Calculated properties

According to LDA (VWN), Ti2Co in I4/mmm, tetragonal has a net magnetization of 0.0 Bohr magnetons per atom.
According to optB88-vdW, TlNiInF6 in P312, trigonal has a net magnetization of 0.2 Bohr magnetons per atom.
At the r2SCAN level, Y2CoWO6 in R-3, rhombohedral (↑↓↑↓ spin stacking of (0001) planes) shows a net magnetization of 0.1 Bohr magnetons per atom.
According to LDA, Co2Ga2Se5 in P-3m1, trigonal (external pressure of 1.5 GPa) has a net magnetization of 0.1 Bohr magnetons per atom.
At the SCAN+rVV10 level, MnGeO2 in Cmc2_1, orthorhombic shows a net magnetization of 0.0 Bohr magnetons per atom.
At the r2SCAN level, Co5AlCu in I4mm (+0.8% biaxial strain in the (001) plane) shows a net magnetization of 1.2 Bohr magnetons per atom.
At the r2SCAN level, Sr2FeAsO6 in I4/m (spins alternating (110) planes) shows a net magnetization of 0.0 Bohr magnetons per atom.
At the r2SCAN level, RbRuO3 in P2_1/c, monoclinic (in the KRuO3 lattice) (remark: doubtful) shows a net magnetization of 0.2 Bohr magnetons per atom.
According to GAM, MnIr4CuGe2 in P4/mmm, tetragonal (remark: not the ground state; doubtful) has a net magnetization of 0.0 Bohr magnetons per atom.
According to v2-sregTM, Pu4BiN3 in Pm-3m, cubic has a net magnetization of 2.5 Bohr magnetons per atom.
According to HSE06, KCdCrBr6 in P312 (+0.5% biaxial strain in the (0001) plane) has a net magnetization of 0.3 Bohr magnetons per atom.
At the r2SCAN level, TiNiSi2 in Pmmm, orthorhombic (in the TiPtSi2 lattice) shows a net magnetization of 0.0 Bohr magnetons per atom.